First-principles data

| compound | symmetry | case | theory | calculated band gap [eV] |
|---|---|---|---|---|
| ZnSiAsP | I2_12_12_1 | - | DFT (PBEsol) | 1.02 |
| NiCuAg3 | Cm | at 4 GPa | PBEsol+DMFT | 0.00 |
| W2InRbO8 | P-3m1 | - | HSE06 hybrid DFT | 6.33 |
| NbRbTe3 | Cmc2_1 | - | BLYP | 0.00 |